Computed values

Formula; Space group; Case; Functional; Remark; Result
tetragonal Cs2OsCl5Br(100); I4mm; film thickness 10.9 Å; SevenNet-l3i5 (machine-learned potential); -; surface energy 0.07 J/m²
cubic RhPt3(111); Pm-3m; film thickness 4.5 Å; v2-sregTM; doubtful; density of states within about 0.2 eV of the Fermi level 2.112 states/eV per atom
rock salt plutonium monotelluride(110); -; film thickness 6.5 Å; hybrid DFT (HSE06); -; "density of states within about 0.2 eV of the Fermi level 0.383 states/eV per atom; spin polarisation near the Fermi level 92.23 %; largest spin moment on one atom 5.534 μB"
trigonal HfTaV; P3m1; -; DFT (r2SCAN); -; "density of states within about 0.4 eV of the Fermi level 0.860 states/eV per atom; spin polarisation near the Fermi level -21.82 %; largest spin moment on one atom 1.856 μB"
NiAgIn4; P4/mmm; neutral In-on-Ni antisite, 24-atom cell; DFT (r2SCAN); -; density of states within about 0.4 eV of the Fermi level 0.340 states/eV per atom
rhombohedral PdNi3Se6; R3; neutral nickel vacancy (site 3 of 3), 30-atom cell, chemical potentials of the pure elements; hybrid DFT (HSE06); doubtful: it includes the strain energy of another functional's geometry; formation energy 1.37 eV
monoclinic Zr4Ta2NbVGe4; C2/m; -; DFT-LDA; doubtful: it includes the strain energy of another functional's geometry; energy of mixing from Zr2TaNbGe2 and Zr2TaVGe2 in the Immm structure 8.570 meV/atom
orthorhombic SrCa2ZnN; Pmmm; barium replacing strontium, on 1 of 6 sublattice sites; DFT (r2SCAN); -; density of states within about 0.4 eV of the Fermi level 0.665 states/eV per atom